Crystal, Symmetry, Case, Method, Remark, Result
Ca₂Co₃O₈, "C2/m, #12", "F substituting for O (F_O) (site 1 of 3), on 1 of 16 sublattice sites", PBEsol, -, density of electronic states g(E) within roughly 0.4 eV on either side of the Fermi level 0.494 states/eV per atom; degree of spin polarisation around E_F -53.61 %; net magnetic moment of the simulation cell (spin only) 4.999 Bohr magnetons; largest single-site spin moment (m_max) 0.682 Bohr magnetons
Ru3Ir, P63/mmc, "(10-10) surface, 9.3 Å film", r²SCAN, -, mean NN distance 2.612 Å; slab thickness between the outermost nuclei 7.564 Å; minimum nearest-neighbour distance 2.593 Å
Sr3Pt7Zn2, C2/m, "Ga substituting for Zn, 1 in 6", BEEF-vdW, -, density of electronic states g(E) within roughly 0.4 eV on either side of the Fermi level 0.445 states/eV per atom
HfNTi(001) slab, "C2/m, #12", thickness t = 4.8 Å, HSE06, "doubtful: the average over energy may be far from the value at the Fermi level itself, and can even change the other way", density of electronic states g(E) within roughly 0.2 eV on either side of the Fermi level 0.273 states/eV per atom